Task: estimate the DFT-PBEsol result for Sr₂Pd₃ZnGa₄ (P-4m2).
Answer: formation energy -0.62 eV/atom

Q: What does r²SCAN+rVV10 give for Ni₅AuIn₉ (P31m)?
A: The formation energy is -0.21 eV/atom.

Task: estimate the DFT-r2SCAN result for NbAu2Zn (Fm-3m).
Answer: formation energy -0.07 eV/atom

Task: estimate the DFT-r2SCAN result for BaSrMgGa₂As₄ (Cm).
Answer: formation energy -0.86 eV/atom

Q: What does PET-MAD-S 1.6 (machine-learned potential) give for NaLiRaSnTe₄ (I-4)?
A: The formation energy is -1.03 eV/atom.

Task: estimate the optB88-vdW result for CaPdAgSn₂ (C2) (remark: doubtful: it includes the strain energy of another functional's geometry).
Answer: formation energy -0.44 eV/atom

Q: What does PET-OMAD-S (machine-learned potential) give for Sc₂TeS (P4/mmm)?
A: The formation energy is -1.44 eV/atom.

Task: estimate the DFT-HSE06 result for KTi₂F₇ (Cmmm) (remark: doubtful: it includes the strain energy of another functional's geometry).
Answer: formation energy -3.52 eV/atom